Simulation summary

- TiTaNb2C4 (P4mm, No. 99): r2SCAN+SOC D(E) averaged from about 0.4 eV below to about 0.4 eV above E_F 0.320 states/eV per atom
- TaSiC2 (P63mc, No. 186): DFT-LDA D(E) averaged from about 0.4 eV below to about 0.4 eV above E_F 0.362 states/eV per atom
- TiWAl6 (P4/mmm, No. 123): DFT (r2SCAN) D(E) averaged from about 0.4 eV below to about 0.4 eV above E_F 0.278 states/eV per atom
- Y2FeCo3B4 (C222): DFT (PBEsol) D(E) averaged from about 0.4 eV below to about 0.4 eV above E_F 0.436 states/eV per atom, ΔH_mix relative to YCo2B2 (I4/mmm) and YFe2B2 (I4/mmm) -6.246 meV atom⁻¹